the reaction CH3CH2CH3* → CH3CHCH3* + H* on Si-terminated NiSi2(111)
functional: r2SCAN+rVV10//rev-vdW-DF2
remark: not checked against measurements
reaction energy (each species adsorbed separately): -0.58 eV

Si0.5Ge0.5(100)-(2×1), with one H on each dimer atom, etch step (*Ge)2(*SiH)GeH + H(g) → (*Ge)2GeH2 + *SiH• (H• breaking the Ge-Si dimer bond, from the Ge side), 1.22 nm² cell
functional: HSE06-D3(BJ)//r2SCAN+rVV10
remark: not checked against measurements; one random arrangement of the alloy
reaction energy (from the separated reactants to the product): -1.15 eV

BC* dissociation into B* and C* on the Si-terminated TaSi2(10-12) surface
functional: rev-vdW-DF2
remark: not checked against measurements; the surface itself rearranges
reaction energy (each species adsorbed separately): 0.52 eV

amorphous HfO2 with 6.7×10¹⁴ OH/cm², reaction Hf(NMe2)4 → HfC8H24N4(H)* (in which the surface's O-H bond parts, with what it took from the surface in brackets; Hf(NMe2)4 = tetrakis(dimethylamido)hafnium) at a full inhibitor layer of (diethylamino)trimethylsilane (bound by SiMe3(NEt2) + H* → SiC3H9* + C4H11N; 2.5 per nm²), 1.19 nm² periodic slab model
functional: r2SCAN+rVV10
remark: not checked against measurements; a product has no bond to the surface, and might desorb; one patch of a glass that a learned potential made
reaction energy (from the separated reactants to the adsorbed products): -0.78 eV

N(CH3)2* → CH3NCH2* + H* on Si-terminated C54-TiSi2(111) (8.8 preadsorbed Si/nm²), periodic surface cell of 1.36 square nanometres
functional: optB88-vdW//rev-vdW-DF2
remark: not checked against measurements
reaction energy (each species adsorbed separately): 0.43 eV

the reaction Si2H6* + Br* → SiH3SiH2* + HBr* on Si-terminated ZrSi2(021) (axes c < a < b)
functional: r2SCAN+rVV10//rev-vdW-DF2
remark: not checked against measurements; a pose with a barely broken bond is lower
reaction energy (each species adsorbed separately): 0.69 eV

reaction Al(CH3CH(CH2)CH3)(EtCp)* → Al(EtCp)* + CH3CH(CH2)CH3* on Al/Ni-terminated NiAl(110)
functional: RPBE//rev-vdW-DF2
remark: this method puts whole depositions too far uphill
reaction energy (each species adsorbed separately): -0.27 eV

β-Si3N4(0001) slab carrying 6.0 OH and 6.0 NH surface groups per nm², reaction O-[C3H9Si]* + Hf(NMe2)4 → O-Hf(NMe2)3* + [C3H9Si]NMe2 (Hf(NMe2)4 = tetrakis(dimethylamido)hafnium) at a full inhibitor layer of (dimethylamino)trimethylsilane (bound by SiMe3(NMe2) + H* → SiC3H9* + C2H7N; 2.0 per nm²), less one molecule per cell,, 1.50 nm² periodic slab model
functional: rev-vdW-DF2//r2SCAN+rVV10
remark: not checked against measurements; the separated products may be too high; the slab has a lower form
reaction energy (from the separated reactants to the separated products): -0.57 eV

the reaction CH2NC* → CH2* + CN* on W(110)
functional: r2SCAN+rVV10//rev-vdW-DF2
remark: not checked against measurements
reaction energy (each species adsorbed separately): -1.67 eV

surface reaction Ti(NH3)F3_ads → Ti(NH3)F2_ads + F_ads on TiN(100), N/Ti termination
functional: rev-vdW-DF2
remark: this method puts whole depositions too far uphill
reaction energy (each species adsorbed separately): 0.72 eV

reaction NH2* + O* → NH* + OH* on Si-terminated tetragonal WSi2(112)
functional: r2SCAN+rVV10//rev-vdW-DF2
remark: not checked against measurements; the surface itself rearranges
reaction energy (each species adsorbed separately): 0.14 eV

reaction Al(C2H5)2(acac)* → Al(C2H5)2* + acac* on Al-terminated RuAl(100), acac: acetylacetonate
functional: rev-vdW-DF2
remark: this method puts whole depositions too far uphill
reaction energy (each species adsorbed separately): 1.58 eV

dissociation of adsorbed Nb(CH3)2Cl2 into Nb(CH3)2Cl* and Cl* on Si-terminated NbSi2(10-12)
functional: r2SCAN+rVV10//rev-vdW-DF2
remark: this method puts whole depositions too far uphill; the surface itself rearranges
reaction energy (each species adsorbed separately): -0.63 eV

surface reaction N2H4* + O* ⟶ NH2NH* + OH* on the Mo(110) slab
functional: RPBE//rev-vdW-DF2
remark: not checked against measurements
reaction energy (each species adsorbed separately): -0.02 eV

CCHC* → CHC* + C* on O-precovered Rh(111) (13.9 O/nm²), periodic surface cell of 1.01 square nanometres
functional: RPBE//rev-vdW-DF2
remark: not checked against measurements; the surface itself rearranges; the layer rearranges into a higher form than its reference, and a lower one may exist; an adsorbed state may be short-lived; an adsorbed atom has sunk below the surface
reaction energy (each species adsorbed separately): 0.02 eV

HI* → H* + I* on Co(0001)
functional: optB88-vdW//rev-vdW-DF2
remark: not checked against measurements
reaction energy (each species adsorbed separately): -2.05 eV

amorphous SiO2 with 4.1×10¹⁴ OH/cm², reaction O-[C3H9Si]* + Hf(MeCp)2Me(OMe) → O-Hf(MeCp)2(OMe)* + [C3H9Si]Me (Hf(MeCp)2Me(OMe) = methoxo(methyl)bis(methylcyclopentadienyl)hafnium) at a full inhibitor layer of (dimethylamino)trimethylsilane (bound by SiMe3(NMe2) + H* → SiC3H9* + C2H7N; 2.8 per nm²), less one molecule per cell,, 1.45 nm² periodic slab model
functional: HSE06-D3(BJ)//r2SCAN+rVV10
remark: not checked against measurements; a spectator ligand has slipped on or left its metal; one patch of a glass that a learned potential made; the slab has a lower form
reaction energy (from the separated reactants to the adsorbed products): 0.46 eV

clean (0001) facet of Ru, reaction Ru(EtCp)(NC4H4) → C11H12NRu* + H* (by C-H scission; Ru(EtCp)(NC4H4) = (ethylcyclopentadienyl)(pyrrolyl)ruthenium) at a full inhibitor layer of butanethiol (bound by BuSH → C4H9S* + ½ H2; 5.7 per nm²), less one molecule per cell,, 1.57 nm² periodic slab model
functional: r2SCAN+rVV10
remark: not checked against measurements
reaction energy (from the separated reactants to the adsorbed products): -0.35 eV

H-capped silicon (100)-(2×1) surface, one H on each atom of the dimers, reaction Si-H* + HfCp2Cl2 → Si-Cl* + HfH(C5H5)2Cl (HfCp2Cl2 = dichlorobis(cyclopentadienyl)hafnium), 1.18 nm² periodic slab model
functional: ωB97M-V//r2SCAN+rVV10
remark: not checked against measurements
reaction energy (from the separated reactants to the adsorbed products): 0.16 eV
reaction energy (from the separated reactants to the separated products): 0.76 eV
desorption energy of the gaseous product: 0.60 eV

dissociation of adsorbed MoCl3 into MoCl2* and Cl* on Si-terminated Mo3Si(110)
functional: RPBE//rev-vdW-DF2
remark: this method puts whole depositions too far uphill
reaction energy (each species adsorbed separately): -0.05 eV

reaction cyclo[C(C)CHCHCHCH]* → CHCHCHC(C)CH* on Ni-terminated δ-Ni2Si(100) (axes b < a < c)
functional: r2SCAN+rVV10//rev-vdW-DF2
remark: not checked against measurements
reaction energy (each species adsorbed separately): 0.78 eV

amorphous-phase MgSiO3, reaction Mg-O + HF → Mg-F + H-O of one molecule with one Mg-O bond, minimum encountered when sampling such bonds
functional: r2SCAN+rVV10
remark: this method missed its lab check on reaction energies; a learned potential made the glass; the search is unsure in glasses with a metal
reaction energy (from the free gas and the empty glass, negative if favourable): -1.77 eV

hydrogenated amorphous silicon-carbon alloy (a-SiC:H) with 42 at.% H (model composition Si40C44H60), reaction Si-C + NH3 → Si-NH2 + H-C of one molecule with one Si-C bond, attack at Si in 4-fold C coordination, breaking a typical 1.9 Å bond to C, which has 2 H and 2 Si nearest neighbors and bond angles of 106°, 108° and 109° with that bond
functional: r2SCAN on r2SCAN+rVV10 geometries
remark: the same calculation in r2SCAN+rVV10 missed its lab check on reaction energies; the glass is a bond-switching model
reaction energy (from the free gas and the empty glass, negative if favourable): 1.99 eV

bare Pt(111), reaction Hf(NMe2)4 → Hf(NMe2)3* + NMe2* (Hf(NMe2)4 = tetrakis(dimethylamido)hafnium) at a full inhibitor layer of butanethiol (bound by BuSH → C4H9S* + ½ H2; 5.4 per nm²), less one molecule per cell,, 1.67 nm² cell
functional: rev-vdW-DF2//r2SCAN+rVV10
remark: not checked against measurements; a surface atom is drawn up, over an unknown barrier; the inhibitors move aside, over an unknown barrier
reaction energy (from the separated reactants to the adsorbed products): 1.82 eV

reaction Al(CH3)2(Cp)* → Al(CH3)(Cp)* + CH3* on Al/Ir-terminated IrAl(110)
functional: optB88-vdW//rev-vdW-DF2
remark: this method puts whole depositions too far uphill
reaction energy (each species adsorbed separately): -0.27 eV

reaction RhCp(CO)2* → Rh(CO)2* + (Cp)* on Si-terminated MnP-type RhSi(011) (axes b < a < c)
functional: RPBE//rev-vdW-DF2
remark: this method puts whole depositions too far uphill
reaction energy (each species adsorbed separately): -0.89 eV

the reaction Ir(EtCp)(chd)* → Ir(cyclo[CH2CHCHCHCHCH])(EtCp)* + H* on Ir(111), chd: 1,3-cyclohexadiene
functional: r2SCAN+rVV10//rev-vdW-DF2
remark: this method puts whole depositions too far uphill
reaction energy (each species adsorbed separately): -2.94 eV

Au(111) with 0.9 F per nm² on its terrace, etch step *AuF2 + *F → AuF3(g) (the Au is an adatom, and takes F from the terrace), 1.16 nm² cell
functional: rev-vdW-DF2//r2SCAN+rVV10
remark: not checked against measurements
reaction energy (to the separated products): 3.18 eV
reaction energy (to the adsorbed products, before desorption): 0.60 eV
desorption energy of the gaseous product: 2.58 eV

amorphous hydrogenated silicon nitride (SiN:H) with 20 atomic percent hydrogen (simulation cell Si44N62H26), reaction Si-H + H2S → Si-SH + H2 of one molecule with one Si-H bond, arithmetic mean across 3 typical bonds
functional: rev-vdW-DF2 on r2SCAN+rVV10 geometries
remark: the same calculation in r2SCAN+rVV10 missed its lab check on reaction energies; the glass is a bond-switching model
reaction energy (from the free gas and the empty glass, with the by-product removed to the gas, negative if favourable): -0.02 eV

4H-SiC(0001) with bilayer-height steps and H termination away from the reaction site, reaction AlCl3(g) → AlCl2* + Cl* (dissociative adsorption) at two neighbouring atoms of a step's edge (bare C and bare C), 2.62 nm² simulation cell
functional: HSE06-D3(BJ)//r2SCAN+rVV10
remark: not checked against measurements
reaction energy (from the separated reactants to the product): -2.19 eV

reaction Me-amd* → CH3NC(CH3)NCH2* + H* on Al-terminated θ-CuAl2(001), Me-amd: N,N'-dimethylacetamidinate
functional: optB88-vdW//rev-vdW-DF2
remark: not checked against measurements
reaction energy (each species adsorbed separately): 0.15 eV

Ti(CH3)F3* decomposition to TiF3* + CH3* on an Al-terminated γ-TiAl(110) slab
functional: optB88-vdW//rev-vdW-DF2
remark: this method puts whole depositions too far uphill
reaction energy (each species adsorbed separately): 0.65 eV